iridium oxide (Ir3O7) (space group Immm, #71)
functional: DFT-r2SCAN
remark: the magnetic order is undecided
net moment: 0.09 μB/atom